Computed values

m-zirconium dioxide, fluorine-vacancy pair (F(O)–V(O)), charge 0, spin 1/2, on the O site with 4 Zr at a mean 2.21 Å and the O site with 3 Zr at a mean 2.09 Å, about C1 symmetry, nucleus: Zr with 7 O at 2.04 to 2.29 Å, 5.81 Å from the atom with the most spin
functional: PBEsol on HSE06 geometries
remark: not checked against measurements
⁹¹Zr quadrupole coupling constant CQ: -23.3 MHz

monoclinic HZO (HfZrO4) in Pc, #7, carbon replacing oxygen (C(O)), polar orthorhombic phase, Hf and Zr in alternate (001) planes, charge -1, spin 1/2, on the O site with 2 Hf and 2 Zr at a mean 2.19 Å, about C1 symmetry, nucleus: Zr with 6 O at 2.04 to 2.32 Å and 1 C at 2.19 Å, 2.19 Å from the atom with the most spin
functional: PBEsol on HSE06 geometries
remark: this charge is never the stable one
⁹¹Zr quadrupole coupling constant CQ: -20.4 MHz
integrated spin magnetization in the atom's Voronoi volume: 0.072 electrons

tetragonal zirconium silicate (ZrSiO4) in I41/amd, #141, oxygen vacancy (V(O)), charge -1, spin 1/2, about Cs symmetry, nucleus: Zr with 7 O at 2.21 to 2.37 Å, with the most spin
functional: PBEsol on HSE06 geometries
remark: not checked against measurements
⁹¹Zr quadrupole coupling constant CQ: 32.9 MHz